Computed values

the gas-phase dissociative electron attachment e⁻ + C3F8 → C2F5⁻ + CF3, parent molecule: octafluoropropane by B2GP-PLYP-D3(BJ)//ωB97X-D3(BJ) (remark: not checked against measurements) → thermochemical threshold E$_{th}$(0 K) 2.01 eV
loss of F⁻ from GaHF$_{2}$ on gas-phase electron attachment to leave neutral GaHF by r²SCAN-D4//ωB97X-D3(BJ) (remark: not checked against measurements) → thermochemical threshold E$_{th}$(0 K) 2.08 eV
gas-phase ion-pair formation e⁻ + GeCl3(OEt) → GeCl3⁻ + OEt⁺ (rearranged) + e⁻ by ωB97M-V//ωB97X-D3(BJ) (remark: not checked against measurements) → thermochemical threshold E$_{th}$(0 K) 5.98 eV
ion-pair production in the gas phase (e + WH$_{2}$F$_{3}$ → WH$_{2}$F$_{2}$⁺ + F⁻ + e) by PBE0-D3(BJ)//ωB97X-D3(BJ) (remark: not checked against measurements) → thermochemical threshold E$_{th}$(0 K) 9.77 eV
gas-phase dissociative ionization e⁻ + B(NMe3) → B + NMe3⁺ + 2 e⁻ by r²SCAN-D4//ωB97X-D3(BJ) (remark: not checked against measurements) → thermochemical threshold E$_{th}$(0 K) 8.57 eV
gas-phase EI fragmentation pathway Ge(O)H + e⁻ → GeH + O⁺ + 2e⁻ by CCSD(T)//ωB97X-D3(BJ) (remark: not checked against measurements) → thermochemical threshold E$_{th}$(0 K) 18.07 eV
the gas-phase dissociative ionization e⁻ + W(CO)5(PH3) → W(CO)4(PH3)⁺ + CO + 2 e⁻ by B2GP-PLYP-D3(BJ)//ωB97X-D3(BJ) (remark: not checked against measurements) → thermochemical threshold E$_{th}$(0 K) 9.88 eV
gas-phase ion-pair formation e⁻ + ZnHPh → ZnPh⁺ + H⁻ + e⁻ by r²SCAN-D4//ωB97X-D3(BJ) (remark: not checked against measurements) → thermochemical threshold E$_{th}$(0 K) 9.78 eV
the gas-phase dissociative ionization e⁻ + Al(CF3)Cl2 → AlCl2 + CF3⁺ + 2 e⁻ by ωB97M-V//ωB97X-D3(BJ) (remark: not checked against measurements) → thermochemical threshold E$_{th}$(0 K) 12.30 eV
gas-phase dissociative ionization e⁻ + SiBr(NMe2)3 → Si(NMe2)3⁺ + Br + 2 e⁻ by B2GP-PLYP-D3(BJ)//ωB97X-D3(BJ) (remark: not checked against measurements) → thermochemical threshold E$_{th}$(0 K) 9.16 eV
gas-phase dissociative ionization e⁻ + Ir(CO)(CNMe) → Ir(CNMe)⁺ + CO + 2 e⁻, CNMe: methyl isocyanide by ωB97M-V//ωB97X-D3(BJ) (remark: not checked against measurements) → thermochemical threshold E$_{th}$(0 K) 9.37 eV
gas-phase dissociative ionization e⁻ + Ir(allyl)(CO)2 → Ir(CO)2⁺ + allyl + 2 e⁻ by r²SCAN-D4//ωB97X-D3(BJ) (remark: not checked against measurements; a ground state's spin is unsure) → thermochemical threshold E$_{th}$(0 K) 11.92 eV
electron-attachment-induced PH$_{3}$ loss from gas-phase GaCl(PH$_{3}$) giving GaCl⁻ by ωB97M-V//ωB97X-D3(BJ) (remark: not checked against measurements) → thermochemical threshold E$_{th}$(0 K) -0.04 eV
the gas-phase dissociative electron attachment e⁻ + BOBr → BBr⁻ + O by ωB97M-V//ωB97X-D3(BJ) (remark: not checked against measurements) → thermochemical threshold E$_{th}$(0 K) 8.17 eV
the gas-phase dissociative ionization e⁻ + HC3N → CHCC⁺ + N + 2 e⁻, parent molecule: cyanoacetylene by B2GP-PLYP-D3(BJ)//ωB97X-D3(BJ) (remark: this method's mean absolute error is over its lab check's limit) → thermochemical threshold E$_{th}$(0 K) 17.51 eV
gas-phase dissociative electron attachment e⁻ + SiH2(NsBu2) → SiH(NsBu2)⁻ + H by r²SCAN-D4//ωB97X-D3(BJ) (remark: not checked against measurements) → thermochemical threshold E$_{th}$(0 K) 2.00 eV
gas-phase EI fragmentation pathway MoCl$_{2}$I + e⁻ → MoClI + Cl⁺ + 2e⁻ by ωB97M-V//ωB97X-D3(BJ) (remark: not checked against measurements) → thermochemical threshold E$_{th}$(0 K) 16.86 eV
ion-pair production in the gas phase (e + CF$_{2}$Br → CF$_{2}$⁺ + Br⁻ + e) by B2GP-PLYP-D3(BJ)//ωB97X-D3(BJ) (remark: not checked against measurements) → thermochemical threshold E$_{th}$(0 K) 9.45 eV
gas-phase dissociative ionization e⁻ + HfCl2(NEtMe) → HfCl2⁺ + NEtMe + 2 e⁻ by B2GP-PLYP-D3(BJ)//ωB97X-D3(BJ) (remark: not checked against measurements) → thermochemical threshold E$_{th}$(0 K) 11.65 eV
the gas-phase dissociative electron attachment e⁻ + ZrCl3(NEtMe) → ZrCl3 + NEtMe⁻ by PBE0-D3(BJ)//ωB97X-D3(BJ) (remark: not checked against measurements) → thermochemical threshold E$_{th}$(0 K) 3.28 eV
gas-phase EI fragmentation pathway PH(CF$_{3}$) + e⁻ → P(CF$_{3}$) + H⁺ + 2e⁻ by CCSD(T)//ωB97X-D3(BJ) (remark: not checked against measurements) → thermochemical threshold E$_{th}$(0 K) 16.85 eV
gas-phase dissociative ionization e⁻ + MoCp(CO)(NO) → MoCp(CO)⁺ + NO + 2 e⁻ by PBE0-D3(BJ)//ωB97X-D3(BJ) (remark: not checked against measurements) → thermochemical threshold E$_{th}$(0 K) 9.74 eV
gas-phase EI fragmentation pathway HC$_{3}$N + e⁻ → CHCC + N⁺ + 2e⁻, parent molecule: cyanoacetylene by B2GP-PLYP-D3(BJ)//ωB97X-D3(BJ) (remark: this method's mean absolute error is over its lab check's limit) → thermochemical threshold E$_{th}$(0 K) 22.97 eV
gas-phase dissociative electron attachment e⁻ + PH(tBu) → P(tBu)⁻ + H by ωB97M-V//ωB97X-D3(BJ) (remark: not checked against measurements) → thermochemical threshold E$_{th}$(0 K) 2.41 eV
gas-phase dissociative ionization e⁻ + B(iPr)Cl2 → BCl2⁺ + iPr + 2 e⁻ by r²SCAN-D4//ωB97X-D3(BJ) (remark: not checked against measurements) → thermochemical threshold E$_{th}$(0 K) 11.28 eV
gas-phase dissociative ionization e⁻ + Ta(OMe)3 → Ta(OMe)2 + OCH3⁺ (rearranged) + 2 e⁻ by r²SCAN-D4//ωB97X-D3(BJ) (remark: not checked against measurements; a ground state's spin is unsure) → thermochemical threshold E$_{th}$(0 K) 12.03 eV
gas-phase dissociative electron attachment e⁻ + Hacac → CH3C(OH)CHCO⁻ (rearranged) + CH3, parent molecule: acetylacetone (enol) by B2GP-PLYP-D3(BJ)//ωB97X-D3(BJ) (remark: not checked against measurements) → thermochemical threshold E$_{th}$(0 K) 0.89 eV
gas-phase negative ion formation via e⁻ + HfCl$_{2}$ → HfCl⁻ + Cl by ωB97M-V//ωB97X-D3(BJ) (remark: not checked against measurements) → thermochemical threshold E$_{th}$(0 K) 4.93 eV
dissociative electron ionisation of isolated V(SH) (products: V, SH⁺, 2 e⁻) by B2GP-PLYP-D3(BJ)//ωB97X-D3(BJ) (remark: not checked against measurements; a ground state's spin is unsure) → thermochemical threshold E$_{th}$(0 K) 13.27 eV
gas-phase dissociative electron attachment e⁻ + Zn(OtBu)2 → Zn(OtBu)⁻ + OtBu by B2GP-PLYP-D3(BJ)//ωB97X-D3(BJ) (remark: not checked against measurements) → thermochemical threshold E$_{th}$(0 K) 2.13 eV
the gas-phase dissociative electron attachment e⁻ + InCl2(StBu) → InCl2⁻ + StBu by B2GP-PLYP-D3(BJ)//ωB97X-D3(BJ) (remark: not checked against measurements) → thermochemical threshold E$_{th}$(0 K) -0.41 eV
gas-phase electron-impact dissociative ionization e + WH$_{2}$Cl$_{3}$ → WHCl$_{3}$⁺ + H + 2e by r²SCAN-D4//ωB97X-D3(BJ) (remark: not checked against measurements; a structure keeps a stray imaginary mode) → thermochemical threshold E$_{th}$(0 K) 10.31 eV